Computed values

With r2SCAN+rVV10, we obtain for Cl2Re3Se4Tl [P-1, triclinic] (at 300 K) a frequency below which heat is carried (50%) of 21 cm-1 and a frequency below which heat is carried (90%) of 146 cm-1.
With r2SCAN+U, we obtain for Ba3Mn2O9Sc [P6_3/mmc, hexagonal] (at 300 K) a frequency below which heat is carried (50%) of 55 cm-1 and a frequency below which heat is carried (90%) of 184 cm-1.
With r²SCAN, we obtain for MgZn2S3 [Cmc21] (at 300 K) a frequency below which heat is carried (50%) of 45 cm-1 and a frequency below which heat is carried (90%) of 101 cm-1.
Calculations on S2Sc2Te [Immm, orthorhombic] (at 600 K) with r2SCAN+rVV10 yield a frequency below which heat is carried (50%) of 74 cm-1 and a frequency below which heat is carried (90%) of 199 cm-1.
With r2SCAN+U, we obtain for CrInO6Sr3 [R-3c, rhombohedral] (at 300 K) a frequency below which heat is carried (50%) of 65 cm-1 and a frequency below which heat is carried (90%) of 175 cm-1.
Calculations on K2AuPO4 [P21/m] (at 300 K) with r²SCAN yield a frequency below which heat is carried (50%) of 30 cm-1 and a frequency below which heat is carried (90%) of 125 cm-1.
Calculations on Ba6SeTe5 [C2/m, monoclinic] (at 300 K) with r2SCAN+rVV10 yield a frequency below which heat is carried (50%) of 43 cm-1 and a frequency below which heat is carried (90%) of 79 cm-1.
With r²SCAN, we obtain for CuIn2PS2 [I-4m2] (at 600 K) a frequency below which heat is carried (50%) of 32 cm-1 and a frequency below which heat is carried (90%) of 78 cm-1.
With r²SCAN, we obtain for AlCr5S8 [F-43m] (at 300 K) a frequency below which heat is carried (50%) of 58 cm-1 and a frequency below which heat is carried (90%) of 138 cm-1.
Calculations on NiMnCr2O6 [R3] (at 600 K) with r2SCAN+U yield a frequency below which heat is carried (50%) of 93 cm-1 and a frequency below which heat is carried (90%) of 220 cm-1.
Calculations on CrMnSe4V [Cm, monoclinic] (at 300 K) with r²SCAN yield a frequency below which heat is carried (50%) of 55 cm-1 and a frequency below which heat is carried (90%) of 119 cm-1.
Calculations on Ag2AsBa2P [P-6m2, hexagonal] (at 600 K) with r2SCAN+rVV10 yield a frequency below which heat is carried (50%) of 49 cm-1 and a frequency below which heat is carried (90%) of 93 cm-1.